Simulation summary

| Formula | Space group | Theory | Average volume per atom [Å³ per atom] |
|---|---|---|---|
| Zn<sub>5</sub>Se<sub>4</sub>Te | I-4m2, tetragonal | PET-OMat-S+D3(BJ) (machine-learned potential) | 23.7 |